Simulation summary

ZrSc2BaO6 (space group #31), Pb replacing Ba, 1/4 substitution | HSE | calculated maximum gap around the Fermi energy 4.960 eV | calculated E_LUMO − E_HOMO 4.960 eV
pyrite-type GeN2(001) surface (space group #205), 4.7-Å-thick slab | HSE | conduction band minimum below the vacuum level 3.31 eV
CuBr2 (copper(II) bromide) (space group #12), two-dimensional structure, 3-layer slab | rev-vdW-DF2 | average nearest-neighbour interatomic distance 2.419 Å | out-of-plane distance between the outermost atoms 14.95 Å | average interlayer distance d 5.988 Å
Eu2H3Br (space group P-3m1) | HSE | largest single-site spin moment (m_max) 6.706 μB
Na2LiRhH6 (space group Fm-3m), neutral Li vacancy, 40-atom cell, from the pure elements | MACE-MPA-0 (machine-learned potential) | defect formation enthalpy ΔHf 1.19 eV
ZrTl4Te4 (space group #12) | MACE-MPA-0 (machine-learned potential) (remark: doubtful: it relaxed to a cell whose proportions differ from the given one's by over 8%; without LO-TO splitting) | highest-frequency Γ mode without LO–TO splitting 132 1/cm
CuPd3Ba3 (space group #12) | MACE-MPA-0 (machine-learned potential) | bulk modulus K 30 GPa
Al4Au3La2Si2 (space group #65), neutral interstitial B atom, 33 atoms per supercell, pure elements as reference | OFR2 (remark: doubtful: it includes the strain energy of another functional's geometry) | defect formation enthalpy ΔHf 1.32 eV
Zn4CdSeTe4(100) surface (space group #44), 8.6-Å-thick slab | BEEF-vdW | ionization energy 5.57 eV
VNb3(110) surface (space group #225), 4.5-Å-thick slab | r²SCAN | DOS within ~0.2 eV of EF 1.394 states/eV per atom
TiAu2Zn2 (space group Cmcm) | PET-MAD-S 1.6 (machine-learned potential) | formation energy -0.29 eV per atom
GaAlZn2Ag2Te6 (space group #1) | HSE | calculated band-gap energy 1.11 eV
InCd2CuS4 (space group #121) | GGA-PBEsol | cell volume per atom 22.6 Å³ per atom
Ir3Ba2O9 (space group #197) | optPBE-vdW | DOS within ~0.4 eV of EF 0.629 states/eV per atom
AlGa2In2As5(100) surface (space group #119), 6.2-Å-thick slab | HSE | conduction band minimum below the vacuum level 4.59 eV
GaBaSbF(100) surface (space group #129), 7.2-Å-thick slab | GGA-PBEsol | surface formation energy 0.45 J/m^2
MnGa2O4 (manganese gallate) (space group #12), (010) surface, 4.5-Å-thick slab | GGA-PBEsol (remark: not the ground state) | total magnetic moment per atom 0.70 μ_B/atom
Nb2Mn3Ge (space group P63/mmc) | EV93 | DOS within ~0.4 eV of EF 0.965 states/eV per atom | spin polarization near the Fermi level 48.89 % | largest single-site spin moment (m_max) 1.281 μB
GeSc2Te4 (space group I-4m2), (100) surface, 8.7 Å film | HSE | calculated band-gap energy 0.98 eV
TaNb2C2 (space group R-3m), Sc substituting for Nb, 1 in 14 | r²SCAN | ΔE_sub -0.31 eV
Cu2NaK3As2 (space group #6) | HSE | calculated maximum gap around the Fermi energy 1.569 eV | calculated E_LUMO − E_HOMO 1.569 eV
Ti2WS6 (space group #162) | GGA-PBEsol | total magnetic moment per atom 0.14 μ_B/atom
ZnSc3Ca3S8 (space group #166), N replacing S (6-fold site), 1/16 substitution | r²SCAN | unit-cell edge length a 7.475 Å | c 19.01 Å | average distance from the dopant site to its 6 nearest neighbors 2.508 Å | change in average atomic volume -2.333 %
Ga6ScMg (space group #123), Cd replacing Ga (site 1 of 2), 1/24 substitution | HSE03 | DOS within ~0.4 eV of EF 0.358 states/eV per atom
La3Pt2NiZnSn2 (space group Amm2), (010) surface, 19.4 Å film | GGA-PBEsol | work function Φ 2.76 eV
GaAl3CoRuSc3 (space group #174) | GGA-PBEsol | cell volume per atom 16.3 Å³ per atom
OsLi4H6 (space group #167), Re replacing Os, 1/4 substitution | r²SCAN (remark: doubtful) | largest single-site spin moment (m_max) 0.404 μB
NiCuSrF6 (space group #5), neutral interstitial F, 27 atoms/cell | r²SCAN | net spin magnetization integrated over the cell 10 μB | largest single-site spin moment (m_max) 1.884 μB
KNbO3 (potassium niobate) (space group #99), Na replacing K, 1/8 substitution | r²SCAN | ΔE_sub 0.31 eV
Au2CuSn3 (space group Cmcm), (110) surface, 8.3 Å film | GGA-PBEsol | DOS within ~0.2 eV of EF 0.441 states/eV per atom
AlAu2(100) surface (space group #62), 10.2-Å-thick slab | r²SCAN (remark: doubtful: it includes the strain energy of another functional's geometry) | surface formation energy 1.16 J/m^2
Fe2MnSi (space group #225) | HSE (remark: doubtful: the result may owe much to the strain of another method's geometry) | DOS within ~0.4 eV of EF 0.617 states/eV per atom | spin polarization near the Fermi level -51.13 % | largest single-site spin moment (m_max) 2.945 μB